formula & case & theory & remark & result \\
\hline
tetragonal (P42/nmc) ZrO2 with Sc on 3.12% of the cation sites and Nb on 3.12% of the cation sites & stress-free, one quasi-random Zr30ScNbO64 cell & HSE06 & the same calculation in r2SCAN+rVV10 missed its lab check & mean static relative permittivity at constant strain 54.9; lowest principal low-frequency permittivity at constant strain, electronic plus ionic 18.7; intermediate principal value of the clamped static dielectric tensor 72.7; maximum principal value of the clamped static dielectric tensor (constant strain) 73.4 \\
tetragonal P42/nmc ZrO2 with Ga and Nb substituting 3.12% and 3.12% of the cations, respectively & zero stress, one Zr30GaNbO64 special quasirandom structure (SQS) & r2SCAN & the same calculation in r2SCAN+rVV10 missed its lab check & mean static relative permittivity at constant strain 58.3; lowest principal low-frequency permittivity at constant strain, electronic plus ionic 18.2; intermediate principal value of the clamped static dielectric tensor 76.9; maximum principal value of the clamped static dielectric tensor (constant strain) 79.8 \\
monoclinic P21/c HfO2 with 6.25% cation-site Sr doping and 3.12% of O sites vacant for charge compensation & epitaxially strained to the (001) plane of the polar phase at -2% biaxial strain, in its own lowest-energy orientation, single Hf30Sr2O62 SQS & r²SCAN+rVV10 & not checked against measurements & mean static relative permittivity at constant strain 17.3; clamped out-of-plane static dielectric constant with the long axis normal to the film and the 2-fold axis in-plane 15.3; average high-frequency dielectric constant ε_∞ 4.52; lowest principal low-frequency permittivity at constant strain, electronic plus ionic 14.8; intermediate principal value of the clamped static dielectric tensor 17.5; maximum principal value of the clamped static dielectric tensor (constant strain) 19.6 \\
tetragonal (P42/nmc) ZrO2 with Ga on 6.25% of the cation sites and compensating vacancies on 1.56% of the O sites & clamped to the polar phase's (001) plane at -1% biaxial strain, in its own lowest orientation, one quasi-random Zr30Ga2O63 cell & LDA & the same calculation in r2SCAN+rVV10 missed its lab check & mean static relative permittivity at constant strain 35.3; out-of-plane static permittivity at fixed strain, fourfold axis in plane 42.8; lowest principal low-frequency permittivity at constant strain, electronic plus ionic 20.6; intermediate principal value of the clamped static dielectric tensor 42.2; maximum principal value of the clamped static dielectric tensor (constant strain) 43.2 \\
CaHfO3 with the perovskite structure & (001) thin film, +1% in-plane biaxial strain, P21/m, pseudocubic setting with a ≤ b, single domain, clamped cell, 0 K & LDA & not checked against measurements & average static permittivity ⟨ε_s⟩ 33.0; out-of-plane static dielectric constant 22.9; ε_a(0) 27.4; static dielectric tensor component ε_bb 48.9; ε_c(0) 22.8 \\
rutile-type TiO2 & (101) film at -1% biaxial strain, space group P21/c, the ideal rutile cell's axes, single domain at 0 K and fixed strain & r²SCAN+rVV10 with PBEsol's Born charges and ε∞ & this method missed its lab check; functionals disagree over twofold along one direction; undoped rutile TiO2 comes out much too soft & average static permittivity ⟨ε_s⟩ 237; out-of-plane static dielectric constant 325; ε_a(0) 210; static dielectric tensor component ε_bb 193; ε_c(0) 307 \\
monoclinic P21/c Hf0.5Zr0.5O2 with 3.12% cation-site Ba doping and 1.56% of O sites vacant for charge compensation & epitaxially strained to the (001) plane of the polar phase at +1% biaxial strain, in its own lowest-energy orientation, single Zr16Hf15BaO63 SQS & r2SCAN & not checked against measurements & mean static relative permittivity at constant strain 20.2; clamped out-of-plane static dielectric constant with the long axis normal to the film and the 2-fold axis in-plane 17.1; average high-frequency dielectric constant ε_∞ 4.71; lowest principal low-frequency permittivity at constant strain, electronic plus ionic 16.6; intermediate principal value of the clamped static dielectric tensor 21.6; maximum principal value of the clamped static dielectric tensor (constant strain) 22.4 \\
polar orthorhombic (Pca21) HfO2 with Y on 6.25% of the cation sites and compensating vacancies on 1.56% of the O sites & (001) epitaxial film, 0% biaxial strain, alloy modeled by one Hf30Y2O63 SQS & LDA & not checked against measurements & mean static relative permittivity at constant strain 21.2; out-of-plane static dielectric constant at fixed strain 21.7; average high-frequency dielectric constant ε_∞ 5.09; ε_aa(0) at fixed strain, a being the long axis 18.9; b-axis static k value at fixed strain 22.9; ε_cc(0) at fixed strain, c being the polar axis 21.7 \\
tetragonal ZrO2:Ce (P42/nmc, Ce at 12.5% of cations) & zero stress, one Zr28Ce4O64 special quasirandom structure (SQS) & LDA & the same calculation in r2SCAN+rVV10 missed its lab check & mean static relative permittivity at constant strain 37.5; lowest principal low-frequency permittivity at constant strain, electronic plus ionic 24.2; intermediate principal value of the clamped static dielectric tensor 41.4; maximum principal value of the clamped static dielectric tensor (constant strain) 46.7 \\
anatase TiO2 with 2 Lu for Ti and 1 O vacancy in 16 formula units & lowest arrangement found, stress-free, space group Pm, the ideal anatase cell's axes a ≤ b, single domain at 0 K and fixed strain & LDA & the same calculation in r2SCAN+rVV10 missed its lab check; functionals disagree on whether it's polar; the cell is polar, so this may be a frozen ferroelectric's response & average static permittivity ⟨ε_s⟩ 64.5; ε_a(0) 75.4; static dielectric tensor component ε_bb 96.0; ε_c(0) 22.0 \\
Pca2₁ ZrO2 with 6.25% Ge on the cation sites & (001) epitaxial film, -2% biaxial strain, alloy modeled by one Zr30Ge2O64 SQS & LDA & not checked against measurements & mean static relative permittivity at constant strain 24.2; out-of-plane static dielectric constant at fixed strain 28.6; average high-frequency dielectric constant ε_∞ 5.46; ε_aa(0) at fixed strain, a being the long axis 19.4; b-axis static k value at fixed strain 24.8; ε_cc(0) at fixed strain, c being the polar axis 28.6 \\
Ga/Nb co-substituted Pca2₁ HfO2 (Ga on 12.5% of cation sites, Nb on 12.5% of cation sites) & zero stress, one Hf24Ga4Nb4O64 special quasirandom structure (SQS) & r2SCAN & - & mean static relative permittivity at constant strain 28.9; ε_aa(0) at fixed strain, a being the long axis 19.7; b-axis static k value at fixed strain 32.5; ε_cc(0) at fixed strain, c being the polar axis 34.6 \\